First-principles data

Crystal	Symmetry	System	Functional	Remark	Maximum zone-center phonon frequency (no LO-TO splitting) [cm-1]
AgTlI2	I4/mcm	-1% biaxial strain in the (001) plane	SevenNet-0 (machine-learned potential)	without LO-TO splitting	106